crystal, symmetry, case, functional, remark, "equilibrium activation energy of diffusion by C vacancies, from its most stable site (W-rich) [eV]", "equilibrium activation energy of diffusion by C vacancies, from its most stable site (C-rich) [eV]"
WC, "P-6m2, #187", "osmium impurity atoms dissolved, rich limits from the elemental reference phases or the onset of spontaneous vacancy formation, neglecting secondary compound phases", optB86b-vdW on r2SCAN geometries, the same calculation in r2SCAN missed its lab check; this route is in doubt, 11.40, 12.87